Computed values

[r2SCAN's bands fitted to HSE06's (with spin-orbit coupling)] sulvanite-type copper vanadium telluride [P-43m, cubic], temperature: 600, bands: hse06, carriers: electrons, doping: 19: band gap of the bands used, in HSE06 with spin-orbit coupling = 1.05 eV
[DFT (r2SCAN)] triclinic Sr3PbHf4Ge4O20 [P-1, triclinic]: volume = 14.0 Å³/atom
[DFT (r2SCAN)] cubic TiNb2Mo [F-43m, cubic]: volume = 16.9 Å³/atom
[Boltzmann equation in r2SCAN+U] rhombohedral Mg15Ni14O32 [R32, rhombohedral], temperature: 900: mean width of the phonons, as a share of their frequency, at 900 K by the Boltzmann equation in r2SCAN+U = 5.14 %, share of the lattice thermal conductivity that is tunnelling between modes at 900 K by the Boltzmann equation in r2SCAN+U = 36.72 %